DFT results

- body-centered cubic niobium metal, Sn on a lattice site (SnNb), 1 in 32: PBE lattice constant a 3.314 Å, mean distance from the doped site to its 8 nearest neighbours 2.925 Å, change in volume per atom 0.403 %
- intermetallic MgCu2 in Fd-3m, #227: LDA lattice constant a 6.854 Å, density 6.247 g/cm³, mean distance to the nearest neighbour 2.563 Å, mean distance from Cu to its 6 nearest neighbours 2.423 Å [observed: a = 7.05 Å (cubic Laves, MgCu2 type), density 5.76 g/cm³ (single crystal, 298 K)]
- SnSi2 (tin silicide) in P-3m1, #164, substitutional As on the Si site (AsSi) (next to 1 Si and 3 Sn), 1 in 16: PBE lattice constant a 4.171 Å, lattice constant c 10.12 Å, mean distance from the doped site to its 4 nearest neighbours 2.620 Å, change in volume per atom 0.646 %
- intermetallic Ru2RhPt in Pmm2, #25, substitutional Au on the Ru site (AuRu) (next to 2 Pt, 4 Rh and 6 Ru), 25% Au: PBEsol lattice constant a 2.733 Å, lattice constant b 4.425 Å, lattice constant c 4.709 Å, mean distance from the doped site to its 12 nearest neighbours 2.734 Å, change in volume per atom 3.246 %